Calculated properties

r2SCAN predicts that Ag2MnTi2S6 [P-31m] has an electrons per atom (filled shells, S 3p) of 4.8 and a band centre from the valence band top (filled shells, S 3p) of -3.53 eV.

r2SCAN predicts that Zn3Nb3C [Fd-3m] has an electrons per atom (filled shells, Nb 4d) of 4.4, a band centre from the Fermi level (filled shells, Nb 4d) of -2.47 eV, an electrons per atom (filled shells, Zn 3d) of 9.9, a band centre from the Fermi level (filled shells, Zn 3d) of -7.43 eV, an electrons per atom (filled shells, C 2p) of 3.2 and a band centre from the Fermi level (filled shells, C 2p) of -4.22 eV.

r2SCAN gives Pt2La3Ge4 [C2/m] an electrons per atom (filled shells, La 5d) of 2.1, a band centre from the Fermi level (filled shells, La 5d) of -2.52 eV, an electrons per atom (filled shells, La 4f) of 0.2, a band centre from the Fermi level (filled shells, La 4f) of -1.84 eV, an electrons per atom (filled shells, Pt 5d) of 8.9 and a band centre from the Fermi level (filled shells, Pt 5d) of -3.72 eV.

r2SCAN+U predicts that MnBa2O3 [C2/c] has an electrons per atom (filled shells, Ba 5p) of 5.8, a band centre from the valence band top (filled shells, Ba 5p) of -11.85 eV, an electrons per atom (filled shells, Mn 3d) of 5.2, a band centre from the valence band top (filled shells, Mn 3d) of -2.52 eV, an electrons per atom (filled shells, O 2p) of 5.3 and a band centre from the valence band top (filled shells, O 2p) of -2.36 eV.

r2SCAN gives Ru2Nb5Ta [I4/mmm] an electrons per atom (filled shells, Ta 5d) of 4.0, a band centre from the Fermi level (filled shells, Ta 5d) of -2.02 eV, an electrons per atom (filled shells, Nb 4d) of 4.2, a band centre from the Fermi level (filled shells, Nb 4d) of -2.33 eV, an electrons per atom (filled shells, Ru 4d) of 7.2 and a band centre from the Fermi level (filled shells, Ru 4d) of -2.95 eV.

r2SCAN gives Ni3CaP2 [C2/m] an electrons per atom (filled shells, Ni 3d) of 8.9, a band centre from the Fermi level (filled shells, Ni 3d) of -2.28 eV, an electrons per atom (filled shells, P 3p) of 4.1 and a band centre from the Fermi level (filled shells, P 3p) of -4.65 eV.

r2SCAN gives B2 RhTi [Pm-3m] an electrons per atom (filled shells, Ti 3d) of 2.8, a band centre from the Fermi level (filled shells, Ti 3d) of -2.87 eV, an electrons per atom (filled shells, Rh 4d) of 8.3 and a band centre from the Fermi level (filled shells, Rh 4d) of -3.66 eV.

r2SCAN gives CoSn2 [Cmce] an electrons per atom (filled shells, Co 3d) of 8.1, a band centre from the Fermi level (filled shells, Co 3d) of -1.49 eV, an electrons per atom (filled shells, Sn 5s) of 1.4, a band centre from the Fermi level (filled shells, Sn 5s) of -7.53 eV, an electrons per atom (filled shells, Sn 5p) of 2.6 and a band centre from the Fermi level (filled shells, Sn 5p) of -3.73 eV.